Calculated properties

Si2SnZr6 in P4/mbm | DFT-r2SCAN | formation energy from the elements: -0.70 eV per atom
PdIn2GeTe5 in P-3m1 | r2SCAN+rVV10 | formation energy from the elements: -0.31 eV per atom
Co3Ga2 in R-3m | r2SCAN+rVV10 | formation energy from the elements: -0.15 eV per atom
In2TeS4 in I4/m | r2SCAN+rVV10 | formation energy from the elements: -0.50 eV per atom
Ag2LiO4V in Pna21 | DFT-r2SCAN | formation energy from the elements: -1.68 eV per atom
MoN4Ti4 in I4/m | DFT-r2SCAN | formation energy from the elements: -1.63 eV per atom
Na2HgGe in P63/mmc | r2SCAN+rVV10 | formation energy from the elements: -0.21 eV per atom
MoO6Sc2 in Pbcn | DFT-r2SCAN | formation energy from the elements: -3.09 eV per atom
GaMo3N5 in Cm | DFT-r2SCAN | formation energy from the elements: -0.33 eV per atom
O5Sc2Sr2 in Pnna | DFT-r2SCAN | formation energy from the elements: -3.38 eV per atom
BFePd3 in Pm-3m | DFT-r2SCAN | formation energy from the elements: 0.03 eV per atom
Ca3RuInP4 in P-4m2 | DFT-r2SCAN | formation energy from the elements: -0.93 eV per atom